- monoclinic K₂MnP₂S₆ (P2₁/c): r2SCAN+rVV10 mean phonon frequency (K) 91 cm-1, mean phonon frequency (Mn) 130 cm-1, mean phonon frequency (P) 416 cm-1, mean phonon frequency (S) 228 cm-1
- Sr2ZnS3 (Pnma): r2SCAN meta-GGA mean phonon frequency (Sr) 113 cm-1, mean phonon frequency (Zn) 147 cm-1, mean phonon frequency (S) 218 cm-1
- rhombohedral K₂Mn₃(HPO₃)₄ (R3̄m): r2SCAN+U mean phonon frequency (K) 131 cm-1, mean phonon frequency (Mn) 184 cm-1, mean phonon frequency (H) 1462 cm-1, mean phonon frequency (P) 581 cm-1, mean phonon frequency (O) 468 cm-1
- orthorhombic La₅Ge₂C₂ (Pbam): r2SCAN meta-GGA mean phonon frequency 193 cm-1, Debye temperature of the mean phonon frequency 371 K, widest phonon gap 760 cm-1, zero point energy 36.0 meV/atom, isochoric specific heat at 298 K 0.236 J/(g K)
- tetragonal BaCa₂SbP (P4mm): r2SCAN+rVV10 mean phonon frequency (Ba) 65 cm-1, mean phonon frequency (Ca) 173 cm-1, mean phonon frequency (Sb) 83 cm-1, mean phonon frequency (P) 236 cm-1
- triclinic RhPS₄ (P1̄): r2SCAN+rVV10 mean phonon frequency (Rh) 186 cm-1, mean phonon frequency (P) 401 cm-1, mean phonon frequency (S) 265 cm-1
- tetragonal copper manganese gallium selenide Cu₂MnGaSe₄ (I4̄2m): r2SCAN meta-GGA mean phonon frequency (Cu) 130 cm-1, mean phonon frequency (Mn) 170 cm-1, mean phonon frequency (Ga) 168 cm-1, mean phonon frequency (Se) 154 cm-1
- tetragonal barium strontium ruthenium oxide Ba₂SrRuO₆ (I4/m): r2SCAN meta-GGA mean phonon frequency (Ba) 81 cm-1, mean phonon frequency (Sr) 168 cm-1, mean phonon frequency (Ru) 263 cm-1, mean phonon frequency (O) 350 cm-1
- monoclinic Ba₂Mn₂As₂O (C2/m): r2SCAN meta-GGA mean phonon frequency (Ba) 86 cm-1, mean phonon frequency (Mn) 182 cm-1, mean phonon frequency (As) 147 cm-1, mean phonon frequency (O) 295 cm-1
- orthorhombic Sc₂Se₃ (scandium sesquiselenide) (Fddd): r2SCAN meta-GGA mean phonon frequency (Sc) 197 cm-1, mean phonon frequency (Se) 142 cm-1
- tetragonal manganese iron fluoride MnFe₂F₆ (P4₂/mnm): r2SCAN+U mean phonon frequency (Mn) 201 cm-1, mean phonon frequency (Fe) 214 cm-1, mean phonon frequency (F) 272 cm-1
- cubic sodium titanium arsenide Na₈TiAs₄ (Fd3̄m): r2SCAN meta-GGA mean phonon frequency (Na) 149 cm-1, mean phonon frequency (Ti) 255 cm-1, mean phonon frequency (As) 129 cm-1
- bodieite (Bi₂(SO₄)(TeO₃)₂): r2SCAN meta-GGA mean phonon frequency (Bi) 97 cm-1, mean phonon frequency (Te) 185 cm-1, mean phonon frequency (S) 659 cm-1, mean phonon frequency (O) 433 cm-1
- monoclinic silver magnesium gallium selenide AgMgGaSe₃ (Cm): r2SCAN+rVV10 mean phonon frequency (Ag) 75 cm-1, mean phonon frequency (Mg) 253 cm-1, mean phonon frequency (Ga) 171 cm-1, mean phonon frequency (Se) 148 cm-1
- rhombohedral strontium calcium rhodium oxide Sr₇CaRh₂O₁₂ (R32): r2SCAN meta-GGA mean phonon frequency (Sr) 142 cm-1, mean phonon frequency (Ca) 245 cm-1, mean phonon frequency (Rh) 251 cm-1, mean phonon frequency (O) 367 cm-1
- triclinic lithium copper tungsten oxide Li₂CuW₂O₈ (P1̄): r2SCAN meta-GGA mean phonon frequency (Li) 360 cm-1, mean phonon frequency (Cu) 200 cm-1, mean phonon frequency (W) 195 cm-1, mean phonon frequency (O) 473 cm-1
- trigonal yttrium magnesium copper phosphide YMgCuP₂ (P3m1): r2SCAN meta-GGA mean phonon frequency (Y) 146 cm-1, mean phonon frequency (Mg) 265 cm-1, mean phonon frequency (Cu) 108 cm-1, mean phonon frequency (P) 269 cm-1
- rhombohedral Ba₃Mn₂O₈ (barium hypomanganate) (R3̄m): r2SCAN+U mean phonon frequency (Ba) 95 cm-1, mean phonon frequency (Mn) 367 cm-1, mean phonon frequency (O) 388 cm-1
- orthorhombic magnesium chromium vanadium sulfide MgCrVS₄ (Imma): r2SCAN meta-GGA mean phonon frequency (Mg) 262 cm-1, mean phonon frequency (Cr) 230 cm-1, mean phonon frequency (V) 195 cm-1, mean phonon frequency (S) 255 cm-1
- alpha-potassium octahydridotriborate: r2SCAN meta-GGA mean phonon frequency (K) 90 cm-1, mean phonon frequency (B) 601 cm-1, mean phonon frequency (H) 1344 cm-1
- tetragonal calcium copper fluoride CaCuF₄ (I4/mcm): r2SCAN meta-GGA mean phonon frequency (Ca) 231 cm-1, mean phonon frequency (Cu) 216 cm-1, mean phonon frequency (F) 291 cm-1
- orthorhombic K₂O₂ (dipotassium peroxide) (Cmce): r2SCAN meta-GGA mean phonon frequency (K) 143 cm-1, mean phonon frequency (O) 327 cm-1
- rhombohedral indium selenide In₃Se₄ (R3̄m): r2SCAN+rVV10 mean phonon frequency (In) 104 cm-1, mean phonon frequency (Se) 130 cm-1
- rhombohedral yttrium indium zirconium telluride Y₃In₃ZrTe₈ (R3̄m): r2SCAN+rVV10 mean phonon frequency 98 cm-1, Debye temperature of the mean phonon frequency 188 K, widest phonon gap 8 cm-1, zero point energy 18.2 meV/atom, isochoric specific heat at 298 K 0.212 J/(g K)